Calculated properties

At the r²SCAN level, orthorhombic Ni₃IrGe₂ (Pmc2₁) shows a shear modulus μ of 58.8 GPa, a tensile modulus of 161 GPa, a Poisson's ratio ν of 0.37, a mass per unit volume of 11.5 g cm⁻³, an incompressibility K of 208 GPa and an A_U of 0.37.